{"formula": "SrTiVO5", "sg": "C2/c, No. 15", "xc": "PBEsol", "remark": "doubtful: differences from other cells or methods may come from unequal k-meshes, smearings or other settings", "largest spin moment on one atom [μB]": 0.509}
{"formula": "MnPtF6", "sg": "R-3", "case": "(10-10) surface, 4.5 Å film", "xc": "r2SCAN+rVV10", "remark": "not the ground state", "largest spin moment on one atom [μB]": 3.271}
{"formula": "Ba2IrZnO6", "sg": "Fm-3m, No. 225", "xc": "optB88-vdW", "remark": "not the ground state; doubtful: the moment doesn't fit the electron count, so bands are partly filled on this k-mesh", "largest spin moment on one atom [μB]": 1.330}
{"formula": "YCoF5", "sg": "C2/c, No. 15", "xc": "r2SCAN+rVV10", "largest spin moment on one atom [μB]": 2.684}
{"formula": "BaV2F6", "sg": "P-31m, No. 162", "case": "(11-20) face, 5.5 Å thick film", "xc": "HSE06", "remark": "not the ground state", "largest spin moment on one atom [μB]": 2.332}
{"formula": "Cs2TlTiCl6", "sg": "R-3", "xc": "TASK", "largest spin moment on one atom [μB]": 0.992}
{"formula": "MgSiO3 ilmenite", "case": "iridium incorporated on the magnesium sublattice (Ir_Mg), 1 of 14 replaced", "xc": "AK13", "remark": "doubtful: differences from other cells or methods may come from unequal k-meshes, smearings or other settings", "largest spin moment on one atom [μB]": 0.826}
{"formula": "Fe", "sg": "Fm-3m, No. 225", "case": "(111) face, 5.9 Å thick film", "xc": "PBEsol", "remark": "doubtful", "largest spin moment on one atom [μB]": 1.326}
{"formula": "La6IrO12", "sg": "R-3, No. 148", "xc": "vdW-DF-C09", "largest spin moment on one atom [μB]": 1.475}
{"formula": "Fe2TiO5", "sg": "C2/c", "xc": "TM", "largest spin moment on one atom [μB]": 3.771}
{"formula": "alpha-Cu3V2O8", "sg": "P-1, No. 2", "xc": "LDA+U", "largest spin moment on one atom [μB]": 0.687}
{"formula": "MgFeF4", "sg": "C2/c, No. 15", "xc": "r2SCAN", "largest spin moment on one atom [μB]": 3.567}
{"formula": "SmCrO4", "sg": "I41/amd", "xc": "r2SCAN", "largest spin moment on one atom [μB]": 5.121}
{"formula": "Cs2NiBr5", "sg": "I4mm, No. 107", "xc": "PBEsol+SOC", "largest spin moment on one atom [μB]": 0.648, "largest orbital moment on one atom, in size [μB]": 0.055}
{"formula": "TlCuBiCl6", "sg": "C2", "case": "(100) surface, 13.8 Å film", "xc": "LDA", "largest spin moment on one atom [μB]": 0.456}
{"formula": "InNiO3", "sg": "R3c, No. 161", "xc": "MGGAC", "largest spin moment on one atom [μB]": 1.080}
{"formula": "Y5Ru2O12", "sg": "C2/m", "xc": "PBEsol", "remark": "doubtful: differences from other cells or methods may come from unequal k-meshes, smearings or other settings", "largest spin moment on one atom [μB]": 1.246}
{"formula": "FeAs2O", "sg": "Pmc21, No. 26", "xc": "rVV10", "largest spin moment on one atom [μB]": 2.879}
{"formula": "PtNiCu2", "sg": "P4mm, No. 99", "xc": "WC", "remark": "doubtful", "largest spin moment on one atom [μB]": 0.000}
{"formula": "Lu2Si2O7", "sg": "C2/m, No. 12", "case": "niobium incorporated on the silicon sublattice (Nb_Si), 1 of 6 replaced", "xc": "HSE06", "remark": "doubtful: two programs disagree under PBEsol", "largest spin moment on one atom [μB]": 0.474}
{"formula": "Ta2CrS5Se", "sg": "Cm", "xc": "HISS", "largest spin moment on one atom [μB]": 2.817}
{"formula": "Y3MnAlS7", "sg": "P63", "xc": "r2SCAN+rVV10", "remark": "not the ground state", "largest spin moment on one atom [μB]": 4.354}
{"formula": "Cu2FeSiSe4", "sg": "Fmm2", "xc": "BEEF-vdW", "largest spin moment on one atom [μB]": 3.073}
{"formula": "fergusonite GdNbO4", "case": "(010) face, 16.5 Å thick film", "xc": "HISS", "largest spin moment on one atom [μB]": 6.937}
{"formula": "K2MnI5", "sg": "I4mm, No. 107", "case": "(100) face, 8.3 Å thick film", "xc": "HISS", "largest spin moment on one atom [μB]": 4.432}
{"formula": "wurtz-stannite MgCu2SiS4", "case": "rhenium incorporated on the copper sublattice (Re_Cu), 1 of 8 replaced", "xc": "PBEsol", "remark": "doubtful: differences from other cells or methods may come from unequal k-meshes, smearings or other settings", "largest spin moment on one atom [μB]": 0.755}
{"formula": "FeIn2Se4", "sg": "I-4, No. 82", "xc": "r2SCAN+rVV10", "largest spin moment on one atom [μB]": 3.441}
{"formula": "AuCoF6", "sg": "P-1, No. 2", "case": "nanosheet, 3-layer", "xc": "HSE12", "largest spin moment on one atom [μB]": 3.283}
{"formula": "RbMnVBr6", "sg": "P312", "case": "(11-20) surface, 10.0 Å film", "xc": "r2SCAN", "largest spin moment on one atom [μB]": 4.630}
{"formula": "Cr4SbSe8", "sg": "R-3m, No. 166", "xc": "HSE06", "largest spin moment on one atom [μB]": 3.269}
{"formula": "Cd8AlZn15S24", "sg": "P3m1, No. 156", "xc": "r2SCAN", "remark": "doubtful: the moment doesn't fit the electron count, so bands are partly filled on this k-mesh", "largest spin moment on one atom [μB]": 0.023}
{"formula": "Ba3SmInS6", "sg": "R-3c, No. 167", "xc": "PBEsol", "largest spin moment on one atom [μB]": 5.238}